First-principles data

| Formula | Space group | Method | Result |
|---|---|---|---|
| stannite CuZn2InS4 | I-42m | HSE06 hybrid DFT | calculated smallest direct band-gap energy Eg,dir 2.09 eV; calculated electronic band gap Eg with SOC included 2.08 eV |
| In2Ca3O6 | Pbam, no. 55 | HSE06 hybrid DFT | calculated smallest direct band-gap energy Eg,dir 3.96 eV |
| Bi2Sr2Se5 | P-3m1, no. 164 | HSE06 hybrid DFT | calculated smallest direct band-gap energy Eg,dir 1.14 eV |
| Bi2SrO6 | P-31m, no. 162 | HSE06 hybrid DFT | calculated smallest direct band-gap energy Eg,dir 2.95 eV |
| In2CuSe3I | Cm, no. 8 | HSE06 hybrid DFT | calculated smallest direct band-gap energy Eg,dir 1.25 eV; calculated electronic band gap Eg with SOC included 1.18 eV |
| Sc2SrTe4 | Pnma, no. 62 | r²SCANh | calculated smallest direct band-gap energy Eg,dir 1.24 eV; calculated electronic band gap Eg with SOC included 1.02 eV; ρ 5.25 g cm⁻³; decomposition energy (negative if stable) -2 meV atom⁻¹ |
| Y2TeSe2 | Immm, no. 71 | HSE06 hybrid DFT | calculated smallest direct band-gap energy Eg,dir 2.60 eV |
| K2AgNbS4 | Fddd | HSE06 hybrid DFT | calculated smallest direct band-gap energy Eg,dir 3.07 eV |
| Li3VS4 | P-43m | HSE06 hybrid DFT | calculated smallest direct band-gap energy Eg,dir 3.27 eV |
| Ag2MgSnS4 | P-42m | HSE06 hybrid DFT | calculated smallest direct band-gap energy Eg,dir 1.59 eV |
| MoY6O12 | R-3, no. 148 | HSE06 hybrid DFT | calculated smallest direct band-gap energy Eg,dir 3.69 eV; calculated electronic band gap Eg with SOC included 3.61 eV |
| Sb2Te3 | Pnma | r²SCAN+rVV10 | calculated smallest direct band-gap energy Eg,dir 0.72 eV |